First-principles data

| compound | space group | system | theory | remark | result |
|---|---|---|---|---|---|
| NbMoN$_{2}$ (11-20) | P6$_{3}$/mmc | 7.2 Å thick | DFT-r2SCAN | - | density of states within about 0.2 eV of the Fermi energy 0.609 states/eV per atom |
| Sc6RuGe2 | P-62m | (10-10) surface, 6.2 Å film | DFT-HSE06 | - | density of states within about 0.2 eV of the Fermi energy 0.534 states/eV per atom |
| TiPd$_{2}$ (001) | I4/mmm | 12.9 Å thick | DFT-r2SCAN | - | density of states within about 0.2 eV of the Fermi energy 0.846 states/eV per atom |
| V$_{2}$Au$_{3}$ | P4/nmm | - | DFT-HSE06 | doubtful: the cells may be in different spin or electronic states, so their differences needn't come from the stated change | density of states within about 0.2 eV of the Fermi energy 0.409 states/eV per atom; spin polarization near the Fermi level 14.66 % |
| Ge3C | Imm2 | - | DFT-r2SCAN | - | density of states within about 0.2 eV of the Fermi energy 0.186 states/eV per atom |
| MgSc$_{4}$Zr (110) | P4/mmm | 11.3 Å thick | WC | - | density of states within about 0.2 eV of the Fermi energy 1.692 states/eV per atom |
| CaNi$_{4}$Sn$_{6}$ (100) | I-42m | 10.1 Å thick | DFT-PBEsol | - | density of states within about 0.2 eV of the Fermi energy 0.592 states/eV per atom |
| SrCa2Al | P4/mmm | (110) surface, 10.7 Å film | DFT-PBEsol | - | density of states within about 0.2 eV of the Fermi energy 0.954 states/eV per atom |
| TiTa$_{2}$W$_{2}$Mo$_{4}$ | C2/m | - | DFT-PBEsol | - | density of states within about 0.2 eV of the Fermi energy 0.542 states/eV per atom; polycrystalline shear modulus in the Voigt-Reuss-Hill approximation 109.4 GPa; VRH-averaged elastic modulus E 286.5 GPa; ν (Hill average) 0.310; polycrystalline longitudinal elastic wave velocity v$_{l}$ 5.415 km s⁻¹; isotropic aggregate V$_{S}$ 2.844 km s⁻¹ |
| ordered Ta$_{1.5}$Nb$_{0.5}$Mn | - | (110) surface slab, t$_{film}$ ≈ 9 Å, surface ∥ parent {110}_cubic, outermost Mn → Co | DFT-r2SCAN | - | density of states within about 0.2 eV of the Fermi energy 0.817 states/eV per atom |
| Ca$_{3}$Ir$_{2}$Ge$_{4}$ (010) | C2/m | 4.3 Å thick | optB88-vdW | doubtful | density of states within about 0.2 eV of the Fermi energy 0.513 states/eV per atom |
| Mg$_{3}$Ir$_{2}$Ag | - | (110) surface slab, ~11 Å thick, indexed on the ordered crystal's axes, outermost Ag replaced by Au | DFT-r2SCAN | - | density of states within about 0.2 eV of the Fermi energy 0.383 states/eV per atom |
| CaMg5Pt6 | Cmmm | (010) surface, 12.7 Å film | DFT-HSE06 | doubtful | density of states within about 0.2 eV of the Fermi energy 0.260 states/eV per atom |
| RuRh$_{3}$ (100) | I4/mmm | 3.8 Å thick | DFT-PBEsol | - | density of states within about 0.2 eV of the Fermi energy 1.922 states/eV per atom |
| LiVTiSe$_{4}$ (010) | Cm | 5.2 Å thick | DFT-r2SCAN | - | density of states within about 0.2 eV of the Fermi energy 0.202 states/eV per atom; spin polarization near the Fermi level 52.50 %; largest single-site spin moment (m$_{max}$) 1.659 μ_B |
| MgYRh | Pnma | (010) surface, 8.1 Å film | optB88-vdW | doubtful | density of states within about 0.2 eV of the Fermi energy 0.541 states/eV per atom |
| Hf$_{6}$ZnSn$_{2}$ (10-10) | P-62m | 19.8 Å thick | DFT-r2SCAN | - | density of states within about 0.2 eV of the Fermi energy 0.847 states/eV per atom |
| ScPtNiGa | P-6m2 | (11-20) surface, 10.4 Å film | DFT-r2SCAN | - | density of states within about 0.2 eV of the Fermi energy 0.596 states/eV per atom |
| CoAl3 | P63/mmc | (0001) surface, 7.5 Å film | DFT-HSE06 | - | density of states within about 0.2 eV of the Fermi energy 0.447 states/eV per atom |
| Nb8Ru | I4/mmm | (101) surface, 9.2 Å film | GAM | - | density of states within about 0.2 eV of the Fermi energy 1.042 states/eV per atom |
| ordered Hf$_{0.8}$Zr$_{0.2}$C (110) | I4/m | 20.7 Å thick | DFT-HSE06 | - | density of states within about 0.2 eV of the Fermi energy 0.088 states/eV per atom |
| Sc$_{2}$Si$_{3}$ (100) | Fdd2 | 9.0 Å thick | DFT-PBEsol | - | density of states within about 0.2 eV of the Fermi energy 0.556 states/eV per atom |
| PdAgSn$_{2}$ (10-10) | P-3m1 | 10.8 Å thick | mBEEF | - | density of states within about 0.2 eV of the Fermi energy 0.537 states/eV per atom |
| ScZr2Zn6 | P6/mmm | - | DFT (LDA) | - | density of states within about 0.2 eV of the Fermi energy 0.734 states/eV per atom |